Calculated properties

One N2 molecule in a-SiCN:H with 21 at.% H (modeled as Si$_{46}$N$_{32}$C$_{26}$H$_{28}$) (energetically preferred site in one glass model, centered 1.79 Å from the nearest atom of the unperturbed network, closest approach N–H at 2.41 Å) was studied in PBE0-D3(BJ) on r²SCAN+rVV10 geometries (remark: not checked against measurements; the glass is a bond-switching model; bonds of the glass change; for the intact gas, which may also react with the glass; counted from a lower form of the glass), where its solution energy (from the free gas, negative if bound) equals -0.25 eV.
Within ωB97M-V//ωB97X-D3(BJ), gaseous AlMe(NH2)2 (name: diamido(methyl)aluminium) is found to have a vertical ionization energy of 9.24 eV.
gas-phase ligand exchange between CuI and Si$_{2}$H$_{6}$ to form CuH and SiH$_{3}$SiH$_{2}$I was studied in collision-limit rate theory on PW6B95-D3(BJ)//ωB97X-D3(BJ) (remark: not checked against measurements; no saddle was found, and the real rate may be far lower), where its log10 of an upper bound on the rate constant in cm³ molecule⁻¹ s⁻¹ (100 °C, high-pressure limit) equals -21.1, its log10 of an upper bound on the rate constant in cm³ molecule⁻¹ s⁻¹ (200 °C, high-pressure limit) equals -18.6, its log10 of an upper bound on the rate constant in cm³ molecule⁻¹ s⁻¹ (300 °C, high-pressure limit) equals -16.9 and its log10 of an upper bound on the rate constant in cm³ molecule⁻¹ s⁻¹ (400 °C, high-pressure limit) equals -15.7.
Within ωB97X-D3(BJ), the gas-phase reaction Si(OCH3)3(CH2CH2CH3) + SiH(NH2)3 → SiH(OCH3)2(CH2CH2CH3) + Si(NH2)3(OCH3) (second reactant: a molecular model of a hydride on nitride; surface modeled: silicon nitride) is found to have a reaction entropy at 298 K and 1 bar of 11.8 J/(mol K) and a zero-point contribution to the reaction enthalpy of -0.6 kJ/mol.
Within HSE06-D3(BJ)//r²SCAN+rVV10, the ligand transfer O* + MoF6 → O-MoF5* + F*, which hands F to a top Mo atom (originally bonded to 6 O) on MoO$_{3}$(010) (α phase, bare surface) (1.29 nm² surface cell) (remark: not checked against measurements; a higher saddle may lie on the way; a lower path may exist; the slab may be too thin) is found to have an activation barrier (from the adsorbed state) of 1.17 eV, a transition-state energy (relative to the separated reactants) of 0.80 eV, a reverse barrier of 0.34 eV and an overall barrier (largest rise from any state to a later one) of 1.17 eV.
An O atom (bonded to 2 In and 2 Zn; 3.08 Å from the defect) at an O vacancy holding one H (charge +1; as H on metal; the missing O was bonded to 1 In and 2 Zn; nearest metals Zn at 1.8 Å, Zn at 1.9 Å, In at 2.8 Å, Zn at 2.8 Å and Zn at 3.3 Å) in amorphous In-Ga-Zn oxide (In:Ga:Zn = 1:1:2) was studied in LAK on r²SCAN geometries (remark: such values missed their lab check; a learned potential made the glass; the sign means little, as η is near 1), where its quadrupole coupling C_Q of ¹⁷O equals -1.99 MHz.
Va$_\text{Ga}$-H$_\text{i}$ in zinc-blende GaAs [F-43m, no. 216] (charge 0, spin 1, about Cs symmetry, nucleus: Ga with 4 As at 2.44 to 2.47 Å, 2.44 Å from the atom with the most spin, mean of 2 alike) was studied in HSE (remark: the ground state is unsure), where its net spin on the atom (in its Voronoi cell) equals 0.010 electrons, its net s spin on the atom (in its PAW sphere) equals -0.004 electrons, its net p spin on the atom (in its PAW sphere) equals 0.002 electrons and its net d spin on the atom (in its PAW sphere) equals 0.007 electrons.
Within HSE06 on r²SCAN geometries, an O atom (bonded to 3 In and 1 Zn; 3.96 Å from the defect) at an O vacancy (charge +2; the missing O was bonded to 2 In, 1 Ga and 1 Zn; nearest metals Zn at 2.0 Å, In at 2.2 Å, Ga at 2.3 Å, In at 2.6 Å and Zn at 3.1 Å) in amorphous In-Ga-Zn oxide (In:Ga:Zn = 4:2:3) (remark: such values missed their lab check; a learned potential made the glass) is found to have a quadrupole coupling C_Q of ¹⁷O of -3.94 MHz.